DFT results

| Compound | Case | Method | Remark | z(Cl) − z(top atoms of clean surface) [Å] | Distance between Cl and the closest Al atom [Å] | Distance between Cl and the closest Ta atom [Å] | net Bader charge of Cl [e] |
|---|---|---|---|---|---|---|---|
| transition state for Cl penetration into the Al-terminated Al3Ta(110) surface | θ = 1.4 Cl atoms nm⁻², between the preferred surface site and the preferred subsurface site 2.15–5 Å deep | rev-vdW-DF2 | the saddle leads to a state with a displaced host atom | -3.08 | 2.26 | 2.34 | -1.29 |